Calculated properties

orthorhombic K2AuOI (Imma) was studied in DFT (PBE), where its energy of formation equals -1.0 eV/atom.
Within DFT (r2SCAN), orthorhombic NaLaSn (Pnma) is found to have an energy of formation of -0.6 eV/atom.
ZrGeTe (P4/nmm) was studied in DFT (r2SCAN), where its energy of formation equals -0.9 eV/atom.
hexagonal CsNiO3 (P63/mmc) was studied in DFT (r2SCAN), where its energy of formation equals -1.0 eV/atom.